DFT results

evGW0@r2SCAN run on Rb3NbO4 (space group I-42m, no. 121), +1.5% biaxial strain in the (100) plane finished: calculated smallest direct gap = 5.330 eV
HSE06 run on Sc2GeS4 (space group Fd-3m, no. 227) finished: calculated smallest direct gap = 1.620 eV, hole mass (harmonic mean over directions) = 0.465 m_e
HSE06 run on 27H-carborundum (space group P3m1, no. 156), -0.5% biaxial strain in the (0001) plane finished: calculated smallest direct gap = 4.079 eV, energy relative to the unstrained cell = 1.024 meV/atom, mean in-plane stress, positive in tension = -3.223 GPa [experiment: unstrained SiC (3C, F-43m): smallest direct gap 5.8 eV (X5v-X1c critical point transition, assigned with band calculation, reflectivity)]
HSE06 run on Cs2PdO2 (space group Immm, no. 71) finished: calculated smallest direct gap = 2.643 eV
DD-RSH-CAM run on C5H5Cl3Ti (space group P2_1/m, no. 11), at 0.5 GPa finished: calculated smallest direct gap = 5.544 eV
HSE06 run on Rb2NaCoH6 (space group P-3m1, no. 164) finished: calculated smallest direct gap = 4.181 eV, median energy of the optical transitions = 8.263 eV
MS2 run on GaB4As3PSb (space group P1, no. 1), at 3 GPa finished: calculated smallest direct gap = 1.959 eV
HSE06+D3(BJ) run on Se2Br (space group C2/m, no. 12), on the lattice of Se2Cl finished: calculated smallest direct gap = 1.578 eV